Computed values

Compound; System; Method; Bond length from Fe to the ligand's sulfuryl O [Å]; Shortest Fe–OH2 bond length [Å]; Longest Fe–OH2 bond length [Å]
aqueous [Fe(CH₃O₃S)(H₂O)₅]²⁺ ion; "octahedral, sextet, ligand bound by 1 sulfuryl O; ligand, in any protonation state: methanesulfonate"; B3LYP-D4/C-PCM with no outer waters; 1.923; 2.047; 2.069